Calculated properties

crystal	symmetry	system	method	remark	result
Ga3N2P	I-4m2, #119	-	PET-OMAD-S (machine-learned potential)	-	formation enthalpy -0.36 eV per atom
LiNi7	Fm-3m	-	PBEsol+SOC	-	net magnetic moment μ 0.47 μB/atom
CaScLiS3	C2/m, #12	-	DFT (PBEsol)	-	direction-averaged hole mass mh (harmonic mean) 0.584 m_e; VRH shear modulus G 41.07 GPa; Young's modulus E in the Hill approximation 102.2 GPa; Poisson's ratio from the Hill-averaged bulk and shear moduli 0.244; polycrystalline longitudinal sound velocity 6.618 km/s
TiPt2S2Se4	C2/m, #12	constrained to the HfPt2S2Se4 lattice	rVV10	without LO-TO splitting	maximum zone-center phonon frequency (no LO-TO splitting) 282 1/cm
B2 MnPd	-	(001) plane strained biaxially by +2.4%	DFT (PBEsol)	not the ground state	softest optical mode frequency at q = 0 (negative if unstable) 195.5 1/cm
CuInSb	P3m1, #156	-	DFT (PBEsol)	-	softest optical mode frequency at q = 0 (negative if unstable) 96.25 1/cm
GaAl2N3	Immm, #71	-	PET-OMAD-S (machine-learned potential)	-	VRH shear modulus G 179.7 GPa; Young's modulus E in the Hill approximation 435.6 GPa; Poisson's ratio from the Hill-averaged bulk and shear moduli 0.212; polycrystalline longitudinal sound velocity 9.646 km/s; vt (polycrystal) 5.830 km/s; Debye temperature derived from elastic moduli 933.8 K
BaAu2Sn2	P2_1/m, #11	-	TPSS	doubtful: it includes the strain energy of another functional's geometry	formation enthalpy -0.62 eV per atom